First-principles data

Task: estimate the GGA-PBEsol result for a neutral aluminum vacancy (V_{Al}) in Re2AlB2 (space group Cmmm) (25-atom cell, from the pure elements).
Answer: defect formation enthalpy ΔHf 1.5 eV

Task: estimate the DFT-LDA result for a slab model of the (001) surface of MgO (about 8 Å thick).
Answer: ionization potential (IP) 5.5 eV

Task: estimate the DFT-LDA result for C substituting for N (next to 2 In and 4 Sc) in Sc3InN4 (space group Cmmm) (1 in 16).
Answer: cell length a 6.287 Å, b 9.048 Å, c-axis length 3.175 Å, ⟨dNN⟩ (dopant site, 6-fold coordination) 2.250 Å and per-atom volume change ΔV/V0 0.716 %

Q: What does PET-OMat-S (machine-learned potential) give for SnGe3Si8 (space group P1)?
A: The aggregate compressional wave velocity VP is 6.351 km s⁻¹, the polycrystalline transverse sound velocity is 3.797 km s⁻¹ and the elastic-constant Debye temperature TD is 444.9 K.

Task: estimate the GGA-PBE result for a neutral Cd vacancy in zinc-blende CdS (space group F-43m) (32-atom cell).
Answer: mean outward displacement of first-shell atoms from the defect site -0.073 Å and maximum host-atom displacement Δr_max 0.073 Å

Task: estimate the GGA-PBE result for the (11-20) surface plane of GeSiC (space group P3m1) (6.7 Å film).
Answer: computed band-gap energy 0.0 eV

Q: What does SCAN give for HfSnC2 (space group Cm) (remark: doubtful: it includes the strain energy of another functional's geometry)?
A: The formation energy from the elements is 0.2 eV atom⁻¹.

Task: estimate the PET-MAD-S 1.6 (machine-learned potential) result for LiMg7 (space group Im-3m).
Answer: VRH shear modulus G 17.89 GPa, polycrystalline Young's modulus (Hill) 45.91 GPa, C11 40.66 GPa, C12 32.57 GPa, C44 42.19 GPa and max. Γ phonon freq. (computed cell) 299.8 cm-1